Ge$_4$NiPt$_5$ (010) [#38], 3.5 Å thick film by DFT-HSE06 => calculated band-gap energy 0.35 eV
copper(II) tantalate (CuTa$_2$O$_6$) [#2], (001) surface, 11.9 Å thick film by rMS-RPBEl (remark: not the ground state) => calculated band-gap energy 1.38 eV; vs experiment: bulk CuTa2O6 (phase not stated): band gap 2.4 eV
AsAuTe (010) [#8], 10.0 Å thick film by HSE03+SOC => calculated band-gap energy 0.00 eV
CuO [I4/m], (100) surface, 6.8 Å film by DFT-HSE06 => calculated band-gap energy 0.00 eV
SiSn [C2], (100) surface, 8.5 Å film, hydrogen-capped by DFT-r2SCAN => calculated band-gap energy 1.89 eV
S$_7$Sn$_3$TeZr [#6] by HSE06+D3(BJ) => calculated band-gap energy 0.00 eV
Br$_6$K$_3$La (11$\bar{2}$0) [#148], 4.1 Å thick film by DFT-HSE06 => calculated band-gap energy 3.62 eV
AsCSb$_2$Zr$_4$ (11$\bar{2}$0) [#164], 9.0 Å thick film by DFT-HSE06 => calculated band-gap energy 0.00 eV